At the r2SCAN level, ordered W$_{0.5}$Mo$_{0.5}$ in Fd$\bar{3}$m shows a theoretical band gap of 0.00 eV. At the HSE06 level, Mo1 O5 Sc2 in C2/m shows a theoretical band gap of 1.32 eV. According to r2SCAN, GaSi2 in Imm2 has a theoretical band gap of 0.00 eV. At the HSE06 level, Ba1 S1 Se2 in P$\bar{4}$2$_{1}$m shows a theoretical band gap of 1.92 eV. According to r2SCAN, Mg3 Pt3 Te4 in Cmmm (no spin) has a theoretical band gap of 0.00 eV. At the r2SCAN level, Mg2Sc2Te5 in C2/m shows a theoretical band gap of 0.94 eV. According to r2SCAN, Ba1 Co2 N2 Sn1 in P$\bar{1}$ has a theoretical band gap of 0.00 eV. At the HSEsol level, Cs1 Li5 Te3 in P4$_{2}$/mnm (no spin) shows a theoretical band gap of 2.55 eV. At the PBEsol level, C1 Fe3 Zn3 in Pbcm shows a theoretical band gap of 0.00 eV. At the r2SCAN level, BaAl2Ge in C2/m shows a theoretical band gap of 0.00 eV. At the DD-r2SCANH with spin-orbit coupling level, Ge3N4 in Imma shows a theoretical band gap of 2.34 eV. According to r2SCAN, Au1 Lu1 Os1 Sc1 in P4/nmm has a theoretical band gap of 0.00 eV.